PBE0 predicts that Bi₂InGaO₆ (P-6m2) has a calculated bandgap of 3.05 eV.

HSE06@PBE predicts that Li2TaNbO6 (R3) (+1% biaxial strain in the (0001) plane) has a calculated bandgap of 5.99 eV.